First-principles data

HSE06-D3(BJ)//r²SCAN+rVV10 predicts that a neutral C atom on Si's site in clean Si(001)-2×1, calculated in a cell of four dimers (1.18 nm² cell) (remark: r2SCAN+rVV10 missed its lab check) has a second-layer segregation energy relative to the ninth layer, negative if favourable of -0.12 eV.
RPBE//r²SCAN+rVV10 predicts that a neutral Al atom on C's site in hydrogen-terminated diamond (001) (2×1) surface (1.01 nm² cell) (remark: r2SCAN+rVV10 missed its lab check) has an energy of the atom in the second layer relative to the ninth layer of -3.27 eV, a segregation energy to the 3rd atomic layer from the 9th, between the dimer rows (negative = energetically favored) of -2.34 eV, a segregation energy from layer 9 to layer 4 (between dimer rows), negative if favorable of -1.40 eV, a segregation energy from the ninth to the fourth atomic layer (under a dimer row), negative if favourable of 0.99 eV, a ΔE_seg (L9 → L6), <0 favourable of -0.03 eV and an E_seg from the 9th to the 1st (top) atomic layer with that site's H going to the gas as ½ H2, negative if favorable of -3.83 eV.
RPBE//r²SCAN+rVV10 gives a neutral S atom on Si's site in hydrogen-covered silicon (001)-2×1 surface with its in-plane lattice parameter changed by +3.0% (2.51 nm² cell) (remark: r2SCAN+rVV10 missed its lab check; includes a rearrangement of the surface; may include the trapping of the dopant's carrier) an energy of the atom in the second layer relative to the ninth layer of -0.31 eV, a segregation energy to the 3rd atomic layer from the 9th, between the dimer rows (negative = energetically favored) of 0.11 eV and a segregation energy from layer 9 to layer 4 (between dimer rows), negative if favorable of 0.16 eV.
r²SCAN+rVV10 predicts that a neutral N atom on Si's site in clean Si(001)-2×1 terminated by a monolayer of As (2.36 nm² cell) (remark: this method missed its lab check; includes a rearrangement of the surface) has an energy of the atom in the second layer relative to the ninth layer of 0.13 eV, an energy of the atom in the third layer under a dimer row relative to the ninth layer of -0.68 eV, a segregation energy from layer 9 to layer 4 (between dimer rows), negative if favorable of 0.24 eV, a segregation energy from the ninth to the fourth atomic layer (under a dimer row), negative if favourable of -0.34 eV and a ΔE_seg (L9 → L6), <0 favourable of 0.03 eV.
HSE06-D3(BJ)//r²SCAN+rVV10 predicts that a neutral Te atom on Si's site in clean Si(001)-2×1, with its top layer of Ge (2.36 nm² cell) (remark: r2SCAN+rVV10 missed its lab check; its electronic state is in doubt; may include the trapping of the dopant's carrier) has an energy of the atom in the second layer relative to the ninth layer of -1.93 eV, a segregation energy to the 3rd atomic layer from the 9th, between the dimer rows (negative = energetically favored) of -0.86 eV, a segregation energy from layer 9 to layer 4 (between dimer rows), negative if favorable of -0.71 eV and a ΔE_seg (L9 → L6), <0 favourable of -0.28 eV.